## (0001)-oriented β-Si$_3$N$_4$ with 6.0 NH$_2$ and 6.0 NH surface species per nm², band of the rock of NH2 bonded to Si (2 modes per cell) at the reacting site after the step N-H* + Mo(NtBu)2(NMe2)2 → N-Mo(NtBu)2(NMe2)* + HNMe2, lateral cell size 1.5 nm²
GGA-PBEsol results
remark: not checked against measurements; the product may have lower forms; rough, from few k-points
total in-plane IR intensity per cell (both components added): 120 km/mol

## zinc-blende GaAs in F-43m, N on As's site next to a vacancy of As, net spin 0 μB at charge +3 and 1 μB at charge +2
HSE06 results
remark: one charge is never the lowest (negative U); such energies were too low in their lab check
vertical emission energy for radiative electron capture at charge state +3: 0.75 eV
E$_{abs}$ for hole photoemission to the valence band from q = +3 (vertical): 0.61 eV

## Si$_2$Cl$_6$* dissociation to 2 SiCl$_3$* on the Si termination of Mo$_3$Si(110), precovered with 17.7 Mo per nm², simulation cell of 1.35 nm² in the surface plane
rev-vdW-DF2 results
remark: this method missed its lab check on clean surfaces' barriers; only an estimate, as no saddle converged; a reactant or product has no intact minimum; the clean surface's value is doubtful; it binds differently on the clean surface
E$_{TS}$(covered) − E$_{TS}$(clean), both relative to the gas phase: -0.85 eV

## amorphous phase of In-Ga-Zn-O with 2:1:3 cation stoichiometry, In atom (neighbours O at 2.11, 2.14, 2.18, 2.18, 2.43 and 2.58 Å; nearest metal Zn at 3.20 Å; 2.19 Å from the defect) at an O vacancy (charge +2; the missing O was bonded to 3 In and 1 Zn; nearest metals In at 2.2 Å, Zn at 2.4 Å, In at 2.4 Å, In at 2.5 Å and Zn at 2.8 Å)
LAK ΔSCF on r²SCAN geometries results
remark: not checked against measurements; a learned potential made the glass; without the cell's charged background, about 0.2 eV higher per unit of positive charge
ΔBE(In 3d) relative to the In mean in the defect-free film: 0.64 eV

## In-Ga-O in the amorphous phase (In:Ga at. ratio 1:2), O atom (of a hydroxyl; neighbours Ga at 2.08 Å (which has 5 O), Ga at 2.13 Å (5 O), In at 2.20 Å (6 O); H at 1.000 Å; 1.0 Å from the defect) at interstitial H (charge +1; as a hydroxyl; nearest metals In at 2.5 Å, In at 2.5 Å, In at 2.7 Å, Ga at 2.7 Å and Ga at 2.7 Å)
r²SCAN results
remark: not checked against measurements; a learned potential made the glass; without the cell's charged background, about 0.2 eV higher per unit of positive charge; with the core hole its sign may differ
ΔE$_B$(O 1s, initial state) with respect to the pristine-film O average: 0.50 eV
initial-state ΔBE(O 1s) vs. the same atom without the defect: 1.00 eV

## HfSiO4 in I41/amd, P on Si's site next to a vacancy of O, charge -1, atom: Hf with 7 O at 1.99 to 2.36 Å, 2.3 Å from the defect
HSE06 ΔSCF on r²SCAN geometries results
remark: such values missed their lab check, which had only other elements; the frozen core may make Hf's shifts 10 to 20% too large
Hf 4f BE shift vs. pristine crystal: -0.93 eV

## 4H-SiC in No. 186, pair made of P at the Si position and Ti at the Si position, 4H polytype, charge 0, spin 1/2, on the quasi-cubic site of Si and the quasi-cubic site of Si, about C1 symmetry, nucleus: Si with 4 C at 1.84 to 1.89 Å, 3.09 Å from the atom with the most spin
PBEsol on HSE06 geometries results
Voronoi atomic spin population ρ: 0.018 electrons

## zircon (ZrSiO$_4$), interstitial Mg atom
HSE06 results
remark: the carriers may be the host's own; a lower state may be missing; a charge may not be stable; this method missed its lab check on levels
zero-phonon line for hole capture in charge state +1: 5.25 eV
structural relaxation energy after a defect of charge +1 captures a hole: 0.99 eV
mean phonon energy E$_{ph}$ for capture of a hole by the +1 charge state: 88 meV
lower bound on the electron–phonon coupling strength (Huang–Rhys S) for hole capture at defect charge +1: 11.2
classical barrier ΔE$_b$ for non-radiative hole capture in the +1 charge state: 4.57 eV
emission peak energy for radiative hole capture in charge state +1: 4.26 eV

## wurtzite AlN in P63mc, Ge on Al's site next to Ge on Al's site, charge +1, spin 1/2, about Cs symmetry, nucleus: N with 2 Ge at 1.82 to 2.20 Å and 2 Al at 1.87 Å, 2.2 Å from the atom with the most spin
HSE06 results
remark: this charge is never the stable one
p-projected spin magnetization within the atom's PAW sphere: 0.132 electrons

## bond cleavage in adsorbed CCHCHCHCHC yielding CCHCHCCHC* + H* on the Mo/Si termination of tetragonal MoSi$_2$(110)
RPBE//rev-vdW-DF2 results
remark: not checked against measurements
reaction energy E$_{rxn}$, non-interacting separate adsorbates: 0.19 eV

## Ta$_2$AlC in No. 194, Mn diffusing by the vacancy mechanism, occupying the Al lattice site, associated with a missing Al atom
RPBE on r²SCAN geometries results
remark: the same calculation in r2SCAN missed its lab check; diffusion in real samples may be far faster
diffusion activation energy at the equilibrium vacancy concentration, bulk Al reference: 3.63 eV

## reaction Al(CH$_3$)$_2$ClF* + ZrF$_3$* → Zr(CH$_3$)F$_3$* + Al(CH$_3$)ClF* on Al-terminated D023-ZrAl$_3$(110)
RPBE//rev-vdW-DF2 results
remark: the saddle is only one stage's, and another may be higher; the barrier may be too low, as DFT didn't follow the whole path; DFT didn't follow the whole path
activation energy E$_a$ (reference: reactants adsorbed separately): 1.18 eV

## OCH$_3$-functionalized α-cristobalite SiO$_2$(101) (4.9 groups/nm²), surface C atom (bonded to 2 H and O, and to O of the adsorbate; 0.1 Å below the adsorbate-free surface's top heavy atom) beside reacted atomic O (turned into OH (with H from the slab, on C)), at a coverage of 0.61/nm²
PBEsol ΔSCF on r²SCAN+rVV10 geometries results
remark: its lab check passed, but had no case like this; other products may be lower
C 1s BE (vs. E$_{vac}$ of the adsorbate-free surface, one-point calibration to experiment): 292.47 eV

## InP in No. 216, Si_P at the In core of the 30° Shockley partial dislocation, Burgers vector 1/6⟨112⟩, line along ⟨110⟩, glide plane (111), core structure: glide set, with its core atoms paired along the line, one defect per 16.7 Å of line
r²SCAN results
remark: this method missed its lab check in Si; includes the potential of a charged line, which depends on the cell
defect–dislocation interaction energy, attraction counted as positive, Fermi energy 0.56 eV above the valence band edge: 0.65 eV
defect–dislocation interaction energy, attraction counted as positive, Fermi energy 1.01 eV above the valence band edge: 0.15 eV

## HfZrO$_4$ in No. 7, pair made of Sc at the Hf position and an O-site vacancy, 2Hf+1Zr-coordinated O site (mean 2.11 Å), net spin polarization 0 μB in the +1 charge state and 1 μB in the 0 charge state
r²SCAN results
remark: such barriers missed their lab check, and real ones can be far lower
nonradiative electron capture barrier in the Marcus approximation, charge state +1 before capture: 0.01 eV

## amorphous In-Ga-Zn oxide (In:Ga:Zn = 3:1:1), O atom (bonded to 3 In and 1 Ga; 2.66 Å from the defect) at an O vacancy with one H 2.8 Å away (charge -1; as H on metal; the missing O was bonded to 3 In; the metals nearest to the vacant site are In at 1.6 Å, In at 1.8 Å, In at 2.3 Å, In at 3.2 Å and Ga at 3.6 Å)
r²SCAN results
remark: not checked against measurements; a learned potential made the glass; it may ionize in a larger cell; metals trap two of the electrons, and in HSE06 such forms are almost never as stable as charge +1; without the cell's charged background, about 0.2 eV higher per unit of positive charge; with the core hole its sign may differ
ΔE$_B$(O 1s, initial state) with respect to the pristine-film O average: 0.03 eV
initial-state ΔBE(O 1s) vs. the same atom without the defect: 0.23 eV

## HBr adsorbed on Si(111), with one F on each top Si atom, coverage 0.87 per nm², intact
HSE06-D3//r²SCAN+rVV10 results
remark: not checked against measurements; an idealized termination
electronic adsorption energy ΔE$_{ads}$, exothermic negative: -0.14 eV

## CH$_2$CC/Ir(100)
rev-vdW-DF2 results
remark: this method missed its lab check
ΔE$_f$ [CH$_4$(g)/H$_2$(g) reference]: 2.51 eV

## short-circuited RuAl(110)/Hf$_{0.5}$Zr$_{0.5}$O$_2$(001)/RuAl(110) capacitor with a ferroelectric Pca2_1 film, 8 cation planes thick, ordered alloy, CsCl-type RuAl strained to fit the film, abrupt single-domain model, polarization counted from cubic fluorite, with 1/2 N added for each outermost cation at its top interface, polarized away from the top interface, at the interface that the polarization points away from
r²SCAN+rVV10 results
remark: not checked against measurements
area-normalised count of contacts from film zirconium to electrode aluminum: 5.0 per nm²
minimum distance between Zr in the film and Al in the electrode: 2.98 Å
mean separation of film Zr and electrode Al atoms in contact across the interface: 3.24 Å
area-normalised count of contacts from film hafnium to electrode ruthenium: 6.3 per nm²
minimum distance between Hf in the film and Ru in the electrode: 2.99 Å
mean separation of film Hf and electrode Ru atoms in contact across the interface: 3.39 Å

## substitutional Zr–V_Ru pair diffusion along the Σ3 (112)[1$\bar{1}$0] symmetric tilt grain boundary in CsCl-type RuAl
r²SCAN results
remark: not checked against measurements; a path might leave an antisite behind
migration barrier along [1$\bar{1}$0]: 2.76 eV
migration barrier along [11$\bar{1}$]: 3.95 eV
lowest-direction migration energy relative to bulk: 0.23 eV
migration barrier in the easiest direction minus the bulk's, plus the segregation energy: -0.98 eV

## reaction intermediate for cleavage of the Si–Ge bond in Si(OH)F$_2$-GeH$_3$ (SiGe cluster model) by HF in aqueous solution, 3 further explicit waters, etchant at 1 mol/L, associative path; at this point: adduct
ωB97M-V/SMD//B3LYP-D4 results
bond order (Wiberg) of the Si–Ge linkage to the departing fragment: 0.87
central Si atomic charge (IAO): 1.69 e
IAO-derived partial atomic charge on the Ge being displaced: 0.12 e

## As_Ga near the Al$_2$O$_3$/cation-terminated In$_{0.5}$Ga$_{0.5}$As(001) interface, 0.6 Å into In$_{0.5}$Ga$_{0.5}$As from interface 1 (cation-terminated top (001) face of In$_{0.5}$Ga$_{0.5}$As, in contact with Al$_2$O$_3$)
HSE06 results
remark: one site in one model; shallow levels aren't counted
most stable defect charge state with the Fermi energy at the valence-band maximum of In$_{0.5}$Ga$_{0.5}$As: 2 e
stable defect charge state at E$_F$ = E$_C$ of In$_{0.5}$Ga$_{0.5}$As: 0.00 e

## bare Si0.5Ge0.5(100), with buckled dimers (p(2×2)), F atom (in BF2; bonded to B; one of 2 alike) of reacted BF3 (split into BF2 (on Ge) and F (on Si)), coverage 0.82 per nm²
PBEsol ΔSCF on r²SCAN+rVV10 geometries results
remark: not checked against measurements; one random arrangement of the alloy; other products may be lower
F 1s BE shift (reference: F attached to B in BF$_3$ vapor): -2.78 eV

## the reaction TiCpCl3* → TiCl3* + (Cp)* on Al-terminated Al3Ti(110) precovered with 17.1 Al per nm², 1.4 nm² cell
harmonic transition-state theory on rev-vdW-DF2 results
remark: this method missed its lab check on clean surfaces' barriers; the barrier may be too high, as the path starts above the reactants' lowest state; DFT didn't follow the whole path; may be too fast, as any rise to the separated fragments isn't counted
log₁₀ of the forward rate constant k$_f$ (s⁻¹) at 200 °C: -0.5
log₁₀ of the forward rate constant k$_f$ (s⁻¹) at 300 °C: 1.9
log₁₀ of the forward rate constant k$_f$ (s⁻¹) at 400 °C: 3.6
log10 of the reactive sticking probability at 300 °C: -8.5